With GGA-PBE, we obtain for gallium on the silicon site (site 4 of 4) in titanium tantalum silicide (TiTaSi4) (space group C2) (substitution level 1/20) a lattice constant a of 3.561 Å, a lattice constant b of 13.78 Å, a lattice constant c of 3.601 Å, a mean distance from the doped site to its 8 nearest neighbours of 2.641 Å and a change in volume per atom of 0.317 %. With GGA-PBEsol, we obtain for iron aluminum indium carbide (Fe6AlInC2) (space group Fm-3m) (remark: doubtful) a net moment of 0.62 μB per atom. With r²SCAN+rVV10, we obtain for Cd2HgSTe2 (space group Imm2) a calculated smallest direct gap of 0.434 eV. Calculations on Zn3SSe2 (space group P3m1) with GGA-PBE yield a volume of 22.4 Å³ per atom. Calculations on Pb substituting for In in spinel CdIn2O4 (space group Fd-3m) (1 in 8) with GGA-PBE yield a calculated widest gap near the Fermi level of 0.449 eV and a calculated gap between filled and empty levels of 0.000 eV. With HSE03, we obtain for a sheet of V2Cl2FBr3 (remark: doubtful) an ionization potential of 7.46 eV. Calculations on half-Heusler DyNiSb with PW91 yield a density of states within about 0.2 eV of the Fermi level of 2.430 states/eV per atom, a mean Fermi velocity of 0.312 10⁵ m/s, a spin polarisation near the Fermi level of -93.68 % and a largest spin moment on one atom of 5.112 μB. Calculations on a rutile germanium dioxide(001) slab (4.3 Å thick film) with GGA-PBEsol yield an ionization potential of 6.88 eV. Calculations on 4Hc-tantalum diselenide with PBE+D3(BJ) yield a lattice constant a of 3.427 Å and a lattice constant c of 24.79 Å. Experiment gives it a = 3.436, c = 25.532 Å (4Hc). Calculations on a Ge2Si(001) slab (space group Cmcm) (hydrogen-terminated film, 6.6 Å thick) with GGA-PBE yield a calculated smallest direct gap of 0.798 eV. With LAK, we obtain for a B2NP(11-20) slab (space group R3m) (7.3 Å thick film) a calculated smallest direct gap of 1.419 eV. Calculations on a ScB2N3(100) slab (space group C2/m) (15.9 Å thick film) with GGA-PBE (remark: doubtful) yield a work function of 4.32 eV. With GGA-PBEsol, we obtain for the (10-10) facet of Mn3Ir intermetallic (space group P63/mmc) (13.4 Å thick film) (remark: doubtful) a density of states within about 0.2 eV of the Fermi level of 1.031 states/eV per atom. Calculations on a 2D form of MgGeBr6 (space group R3) (N = 2 layers) with DFT-LDA yield a calculated smallest direct gap of 1.415 eV. Calculations on titanium on the gallium site (site 2 of 2) in gallium aluminum nitride (GaAl2N3) (space group Cm) (substitution level 1/6) with GGA-PBE yield a substitution energy of -0.37 eV. Calculations on a M'-yttrium tantalate(010) slab (5.5 Å thick film) with MACE-MPA-0 (machine-learned potential) yield a surface energy of 0.52 J/m².